Q: What does PBE give for Na1 W7 [P-4m2, No. 115] (+3% biaxial strain in (110), no Poisson relaxation) (remark: doubtful)?
A: The energy relative to the unstrained cell is 41.51 meV/atom.

Task: estimate the RPBE result for Ga1 In2 Lu1 [P4/mmm, No. 123] (-0.8% uniaxial deformation along [100]) (remark: doubtful).
Answer: energy relative to the unstrained cell 0.320 meV/atom

Task: estimate the PET-OMat-S (machine-learned potential) result for In6PAs4Sb [P3m1] (+2.4% uniaxial strain along [0001], other dimensions held).
Answer: energy relative to the unstrained cell 4.690 meV/atom and uniaxial stress, positive in tension 2.046 GPa

Q: What does PBE+D3(BJ) give for Sb2Se2Te [R3m] (-1.5% biaxial strain in the (0001) plane)?
A: The energy relative to the unstrained cell is 3.487 meV/atom and the mean in-plane stress, positive in tension is -1.341 GPa.

Task: estimate the PET-MAD-S 1.6 (machine-learned potential) result for Hf1 Pt1 Si1 [Pnma, No. 62] ((001) plane strained biaxially by +3.6%).
Answer: energy relative to the unstrained cell 35.97 meV/atom and mean in-plane stress, positive in tension 9.502 GPa

Q: What does PET-MAD-S 1.6 (machine-learned potential) give for rocksalt BaS [Fm-3m, No. 225] (-1% uniaxial deformation along [001])?
A: The energy relative to the unstrained cell is 0.998 meV/atom and the uniaxial stress, positive in tension is -0.991 GPa.

Q: What does PBE+D3(BJ) give for WMoS4 [P-6m2] (+2% uniaxial strain along [1-100], other dimensions held)?
A: The energy relative to the unstrained cell is 4.708 meV/atom and the uniaxial stress, positive in tension is 4.515 GPa.

Task: estimate the CHGNet 0.3.0 (machine-learned potential) result for As2 Ba1 Mn2 [I4/mmm, No. 139] ((001) plane strained biaxially by -1%).
Answer: energy relative to the unstrained cell 0.493 meV/atom and mean in-plane stress, positive in tension -0.345 GPa

Q: What does MACE-MPA-0 (machine-learned potential) give for Ge1 In1 Sc1 Se4 [I-4m2, No. 119] ([001] axis strained by -3%, remaining dimensions unchanged)?
A: The energy relative to the unstrained cell is 7.653 meV/atom and the uniaxial stress, positive in tension is -3.538 GPa.

Task: estimate the PBEsol result for Cd2 S1 Te1 [P3m1, No. 156] ((0001) plane strained biaxially by +1.5%).
Answer: energy relative to the unstrained cell 2.899 meV/atom and mean in-plane stress, positive in tension 1.156 GPa

Task: estimate the SevenNet-l3i5 (machine-learned potential) result for Pb3HfZr2O9 [P3m1] (+3% biaxial strain in the (0001) plane).
Answer: energy relative to the unstrained cell 19.73 meV/atom and mean in-plane stress, positive in tension 6.852 GPa

Task: estimate the Vashishta (force field) result for 19H-SiC ((0001) plane strained biaxially by -2.4%).
Answer: energy relative to the unstrained cell 18.05 meV/atom and mean in-plane stress, positive in tension -12.19 GPa

Task: estimate the PET-OMat-S (machine-learned potential) result for InGaAsSb [Pmm2] (+1.6% biaxial strain in the (100) plane).
Answer: energy relative to the unstrained cell 4.260 meV/atom and mean in-plane stress, positive in tension 1.397 GPa

Q: What does rigid-ion Morse (force field) give for Mg1 O2 Zn1 [P3m1, No. 156] ([0001] axis strained by +1.6%, remaining dimensions unchanged)?
A: The energy relative to the unstrained cell is 1.422 meV/atom and the uniaxial stress, positive in tension is 2.397 GPa.

Q: What does r2SCAN give for Ga1 In1 O3 [R3c, No. 161] (+1.6% uniaxial deformation along [11-20])?
A: The energy relative to the unstrained cell is 2.135 meV/atom and the uniaxial stress, positive in tension is 3.924 GPa.

Task: estimate the PET-MAD-S 1.6 (machine-learned potential) result for Ba2 O6 Sn1 Ti1 [Fm-3m, No. 225] ([110] axis strained by -3%, remaining dimensions unchanged).
Answer: energy relative to the unstrained cell 12.57 meV/atom and uniaxial stress, positive in tension -10.31 GPa